Simulation summary

## tantalum disilicide (P6222, no. 180), Sn atom occupying a Ta lattice site
RPBE on r²SCAN geometries results
remark: not checked against measurements
heat of solution of tin (references: bulk Sn and bulk Ta): 5.33 eV

## trinickel silicide (Pm-3m, no. 221), Bi atom occupying a Si lattice site
optB86b-vdW on r²SCAN geometries results
remark: not checked against measurements
heat of solution of bismuth (references: bulk Bi and bulk Si): 3.10 eV